First-principles data

vacuum-separated ZrO2 (-111) slab containing 6 cation layers and constructed from the monoclinic structure (space group P21/c), 2 H2O adsorbed per face, 2 La for Zr and 1 O vacancy per 44 Å² cell, dopants in the outermost cation layer | r2SCAN+rVV10 (remark: not checked against measurements; includes a lasting rearrangement of the host) | mean doping-induced bond-vector change in cation layer 1 from the dopant-side face 0.52 Å | mean doping-induced bond-vector change in cation layer 2 from the dopant-side face 0.10 Å | mean doping-induced bond-vector change in cation layer 3 from the dopant-side face 0.03 Å | mean doping-induced bond-vector change in cation layer 4 from the dopant-side face 0.01 Å | mean doping-induced bond-vector change in cation layer 5 from the dopant-side face 0.00 Å | mean doping-induced bond-vector change in cation layer 6 from the dopant-side face 0.00 Å